With r2SCAN-L, we obtain for Mn2C [Pnnm] a total magnetic moment per atom of 1.62 Bohr magnetons per atom.
Calculations on Co5 Ti3 [Cmmm] with LDA yield a total magnetic moment per atom of 0.00 Bohr magnetons per atom.
With PBEsol, we obtain for Fe1 S4 Ti2 [F-43m] ((111) plane strained biaxially by +1.5%) a total magnetic moment per atom of 0.00 Bohr magnetons per atom.
With MVS, we obtain for Co3 Rh1 [P-6m2] a total magnetic moment per atom of 1.55 Bohr magnetons per atom.